Computed values

We ran r2SCAN on AlTaCu₂ [Cm] (nonmagnetic calculation) and found that its mass density is 10.14 g cm⁻³, its cohesive energy is 5.02 eV/atom and its Fermi-level density of states is 0.448 per eV per atom.